1. Ga-on-As defect near the interface of Al<sub>2</sub>O<sub>3</sub> on an As-terminated GaAs(001) substrate, 9.4 Å into the GaAs from interface 2, the lower As-terminated (001) face of GaAs against Al2O3, at a site bonded to 4 Ga: HSE06 (remark: one site in one model; not converged with the cell's size; this method missed its lab check; includes rebonding) trap energy E<sub>T</sub> − E<sub>v</sub> in GaAs band-edge reference, vertical transition 0 → -1 0.85 eV, Franck-Condon shift in the final state of the 0 → -1 charge transition 0.44 eV, trap energy E<sub>T</sub> − E<sub>v</sub> in GaAs band-edge reference, vertical transition -1 → 0 0.20 eV, Franck-Condon shift in the final state of the -1 → 0 charge transition 0.20 eV, ΔQ = (Σ m<sub>i</sub> ΔR_i²)^½ between charge states 0 and -1 4.0 amu^½ Å
2. As vacancy in the interfacial region of pseudomorphic In<sub>0.5</sub>Ga<sub>0.5</sub>P on GaAs(001), depth 4.9 Å in GaAs from interface 1, 4 Ga nearest neighbours: HSE06 (remark: one site in one model; a metastable level; the defect moves or rebonds away from this site; not converged with the cell's size; this method missed its lab check; includes rebonding) trap energy E<sub>T</sub> − E<sub>v</sub> in GaAs band-edge reference, vertical transition -1 → -2 1.63 eV, Franck-Condon shift in the final state of the -1 → -2 charge transition 0.46 eV, trap energy E<sub>T</sub> − E<sub>v</sub> in GaAs band-edge reference, vertical transition -2 → -1 0.38 eV, Franck-Condon shift in the final state of the -2 → -1 charge transition 0.79 eV, ΔQ = (Σ m<sub>i</sub> ΔR_i²)^½ between charge states -1 and -2 18.7 amu^½ Å